Simulation summary

crystal  space group  case  functional  remark  result
Al5P4As  R3m  C atom occupying a P lattice site (C_P) (site 1 of 4), 1 in every 12 substituted  DFT-LDA  doubtful  substitution energy 2.53 eV
Pd3Li  Pm-3m  In substituting for Li, 1 in 8  revPBE  doubtful: it includes the strain energy of another functional's geometry  substitution energy -0.42 eV
GeS  -  free-standing 2D crystal  DFT (PBE)  -  frequency of the highest optical mode at Γ in the computed cell 333.4 1/cm
intermetallic NbMo2  Fmmm  (100) face, 6.4 Å slab  PET-MAD-S 1.6 (machine-learned potential)  doubtful: the cells may differ in a second way, such as a distortion that only some of them made, so their differences needn't come from the stated change  surface energy per unit area 3.16 J/m^2